Simulation summary

La3YSc4O12 in Pm / r²SCAN / maximum squared thickness-shear coupling factor 0.5 % / max. e31,f (clamped film) 0.33 C/m² / maximum energy harvesting figure of merit 0.41 GPa
BaMg3TiN4 in Cm, mobile holes (h⁺) / r²SCAN with spin–orbit coupling / S at carrier concentration 1e+18 cm⁻³ and T = 900 K 815 uV/K / S at carrier concentration 1e+19 cm⁻³ and T = 900 K 617 uV/K / S at carrier concentration 1e+20 cm⁻³ and T = 900 K 419 uV/K / S at carrier concentration 1e+21 cm⁻³ and T = 900 K 228 uV/K
MoAl5 in P6322 / r²SCAN / max. phonon frequency 420 cm-1 / mean phonon frequency 262 cm-1 / Debye temperature from the mean phonon frequency 502 K / largest gap in the vibrational density of states (VDOS) 0 cm-1 / E_ZPE 48.7 meV per atom / cv at 298 K 0.564 J/g·K
Sc2GeO5 in C2/c / r²SCAN / ion-clamped dielectric constant 3.77 / ionic dielectric constant ε_ion 13.9 / index of refraction (n) 1.94 / double refraction 0.035 / sub-gap reflectivity R 0.103 / electronic polarizability 11.4 Å³ per formula unit